Computed values

Compound	Symmetry	Theory	Result
Bi5O7I	C2/m	r2SCAN+rVV10	avg. Bader vol. (Bi) 20.3 Å³; avg. Bader vol. (O) 13.8 Å³; avg. Bader vol. (I) 45.5 Å³
Ca₂Cu₂Ge	C2/c	r2SCAN	avg. Bader vol. (Ca) 14.3 Å³; avg. Bader vol. (Cu) 20.8 Å³; avg. Bader vol. (Ge) 29.1 Å³
Ta₂FeCo₉	P4/mmm	r2SCAN	avg. Bader vol. (Ta) 12.4 Å³; avg. Bader vol. (Fe) 10.5 Å³; avg. Bader vol. (Co) 11.6 Å³
Sr₂GeSb₂	P2₁/c	r2SCAN+rVV10	avg. Bader vol. (Sr) 21.0 Å³; avg. Bader vol. (Ge) 25.5 Å³; avg. Bader vol. (Sb) 46.7 Å³
Zr₆CO	P-31c	r2SCAN	avg. Bader vol. (Zr) 20.6 Å³; avg. Bader vol. (C) 14.7 Å³; avg. Bader vol. (O) 10.7 Å³
Sb(SO₄)(OH)·H₂O	P2₁/c	r2SCAN+rVV10	avg. Bader vol. (Sb) 16.8 Å³; avg. Bader vol. (H) 1.6 Å³; avg. Bader vol. (S) 3.5 Å³; avg. Bader vol. (O) 15.2 Å³
SrGaAl	P-6m2	r2SCAN	avg. Bader vol. (Sr) 21.3 Å³; avg. Bader vol. (Ga) 38.2 Å³; avg. Bader vol. (Al) 20.8 Å³
Y2IrAg	Fm-3m	r2SCAN	avg. Bader vol. (Y) 15.1 Å³; avg. Bader vol. (Ir) 31.6 Å³; avg. Bader vol. (Ag) 24.2 Å³
Y₈GeTe₄Se₃	R-3m	r2SCAN+rVV10	avg. Bader vol. (Y) 16.7 Å³; avg. Bader vol. (Ge) 34.6 Å³; avg. Bader vol. (Te) 40.1 Å³; avg. Bader vol. (Se) 32.1 Å³
Ag₃Au₂Zn	Cmmm	r2SCAN	avg. Bader vol. (Ag) 16.2 Å³; avg. Bader vol. (Au) 19.8 Å³; avg. Bader vol. (Zn) 12.7 Å³
La₂Co₂Al₂C	C2/m	r2SCAN	avg. Bader vol. (La) 22.8 Å³; avg. Bader vol. (Co) 21.1 Å³; avg. Bader vol. (Al) 16.1 Å³; avg. Bader vol. (C) 13.3 Å³
ScHf₅Si₄	P4/m	r2SCAN	avg. Bader vol. (Sc) 11.7 Å³; avg. Bader vol. (Hf) 16.4 Å³; avg. Bader vol. (Si) 21.8 Å³
Sc₃TiCo₂	Cmcm	r2SCAN	avg. Bader vol. (Sc) 13.5 Å³; avg. Bader vol. (Ti) 15.7 Å³; avg. Bader vol. (Co) 24.8 Å³
Ti₄Mn₃Pt	Pmmm	r2SCAN	avg. Bader vol. (Ti) 9.8 Å³; avg. Bader vol. (Mn) 16.4 Å³; avg. Bader vol. (Pt) 22.2 Å³
Tl₃AgMn₂Cl₈	P-3m1	r2SCAN+U+rVV10	avg. Bader vol. (Tl) 33.0 Å³; avg. Bader vol. (Ag) 18.3 Å³; avg. Bader vol. (Mn) 13.6 Å³; avg. Bader vol. (Cl) 31.3 Å³
Ba₂LaFeO₆	Fm-3m	r2SCAN+U	avg. Bader vol. (Ba) 22.9 Å³; avg. Bader vol. (La) 16.8 Å³; avg. Bader vol. (Fe) 6.3 Å³; avg. Bader vol. (O) 13.3 Å³
RbCaZnF6	Imma	r2SCAN	avg. Bader vol. (Rb) 25.6 Å³; avg. Bader vol. (Ca) 11.9 Å³; avg. Bader vol. (Zn) 7.4 Å³; avg. Bader vol. (F) 15.2 Å³
ScFe₅Ga₇	Imm2	r2SCAN	avg. Bader vol. (Sc) 11.5 Å³; avg. Bader vol. (Fe) 12.8 Å³; avg. Bader vol. (Ga) 15.6 Å³
Ba₂CuWO₆	I4/mmm	r2SCAN	avg. Bader vol. (Ba) 21.3 Å³; avg. Bader vol. (Cu) 9.3 Å³; avg. Bader vol. (W) 8.5 Å³; avg. Bader vol. (O) 12.4 Å³
C₁₂H₁₁NO₃	Pc	r2SCAN+rVV10	avg. Bader vol. (C) 10.3 Å³; avg. Bader vol. (H) 5.7 Å³; avg. Bader vol. (O) 16.8 Å³; avg. Bader vol. (N) 13.4 Å³
Tl₂ThSnS₄	P2/m	r2SCAN+rVV10	avg. Bader vol. (Tl) 30.7 Å³; avg. Bader vol. (Th) 21.2 Å³; avg. Bader vol. (Sn) 22.4 Å³; avg. Bader vol. (S) 29.0 Å³
Sr2RhPdGa4	Amm2	r2SCAN	avg. Bader vol. (Sr) 19.8 Å³; avg. Bader vol. (Rh) 23.1 Å³; avg. Bader vol. (Pd) 23.1 Å³; avg. Bader vol. (Ga) 21.6 Å³
Y₂Ni₄Al₅	Fmmm	r2SCAN	avg. Bader vol. (Y) 15.7 Å³; avg. Bader vol. (Ni) 23.4 Å³; avg. Bader vol. (Al) 10.7 Å³
Sr2LuOsO6	P21/c	r2SCAN	avg. Bader vol. (Sr) 16.3 Å³; avg. Bader vol. (Lu) 11.3 Å³; avg. Bader vol. (Os) 10.6 Å³; avg. Bader vol. (O) 13.3 Å³